First-principles data

## Σ11 (113)[1-10] symmetric tilt grain boundary of CaF2-structured CoSi2 with substitutional C on Si sites, 1.07 solute atoms per nm²
r2SCAN results
remark: not checked against measurements
segregation energy from the same sort of site in bulk CoSi2 (negative if bound) (most stable site): -1.40 eV